{"compound": "KLiTa₂O₆ (potassium lithium tantalum oxide)", "space_group": "R3", "method": "LDA", "remark": "doubtful: the cell and its end members may not have kept one structure", "enthalpy of mixing ΔH_mix from the R3c end members LiTaO₃ and KTaO₃ [meV per atom]": 62.57}
{"compound": "Ti9InAl2", "space_group": "P4/mmm", "system": "neutral Al vacancy, 24-atom cell", "method": "r²SCAN", "electronic density of states near the Fermi level (within about 0.4 eV) [states/eV per atom]": 1.259}
{"compound": "LaIrAuAl₅ intermetallic", "space_group": "Imm2", "method": "PET-OMAD-S (machine-learned potential)", "bulk modulus B0 [GPa]": 97}
{"compound": "Mo₅Se₈Te₂", "system": "nanosheet", "method": "r²SCAN", "conduction band minimum below the vacuum level [eV]": 3.76}